DFT results

According to OFR2, H_i⁰ in manganese disulfide (MnS2) in No. 6 (24-atom cell) has a density of electronic states g(E) within roughly 0.4 eV on either side of the Fermi level of 0.305 states/eV per atom, a spin polarisation in the vicinity of the Fermi level of 16.42 %, a net spin magnetisation per cell of 0.940 μ_B and a maximum site-projected spin moment of 2.769 μ_B. At the MACE-MPA-0 (machine-learned potential) level, a (010) slab of double perovskite Sr2CeIrO6 (5.8 Å film) shows a specific surface energy of 0.98 J m⁻². According to AM05, CaRh3Sn2 in No. 183 has a density of electronic states g(E) within roughly 0.4 eV on either side of the Fermi level of 0.531 states/eV per atom. At the r2SCAN level, a (11-20) slab of TaNiGa in No. 187 (10.3 Å film) shows a density of electronic states g(E) within roughly 0.2 eV on either side of the Fermi level of 0.773 states/eV per atom. At the r2SCAN level, La5RuTe4 in No. 87 shows a density of electronic states g(E) within roughly 0.2 eV on either side of the Fermi level of 0.772 states/eV per atom. According to r2SCAN+D4, MgHg2ZnTe4 in No. 160 has an effective mass of electrons of 0.04 m_e. At the r2SCAN level, the (10-10) surface of V3W3Ge2 in R32 (5.9 Å film) shows a workfunction of 4.24 eV. At the PBEsol level, ScInGaAlN4 in No. 6 shows a mean In–neighbor distance (4 nearest neighbors) of 2.117 Å and a mean Ga–neighbor distance (4 nearest neighbors) of 1.994 Å.